Simulation summary

Formula, Symmetry, System, Method, Remark, Substitutional energy [eV]
AgNCO, P21/m, "Ca substituting for Ag, 1 in 8", HSE06, doubtful: it includes the strain energy of another functional's geometry, -3.32
Ta2Co, "I4/mcm, tetragonal", "gallium substituting for tantalum (Ga_Ta), 1-in-16 replacement", r2SCAN+rVV10, -, 0.48